Computed values

K₂Li₄LaAcAs₄ (C2/m, No. 12)
functional: SCAN+rVV10
remark: doubtful: it includes the strain energy of another functional's geometry
ΔE_mix vs. P3̄m1 KLi₂AcAs₂ and P3̄m1 KLi₂LaAs₂: 2.670 meV/atom